Computed values

Compound  Symmetry  System  Theory  Remark  Result
Ti2MoNi9  P4/mmm  Fe substituting for Ni (site 3 of 4), 1 in 36  r²SCAN+rVV10  -  density of states within about 0.4 eV of the Fermi energy 0.917 states/eV per atom
Al3PAsSb  P3m1  Ge substituting for Sb, under +2.4% of biaxial strain in the (0001) plane (on the ordered crystal's own axes), 1 in 4  PBEsol+D3(BJ)  doubtful  total spin magnetic moment of the cell 0.000 μB; maximum local spin moment 0.000 μB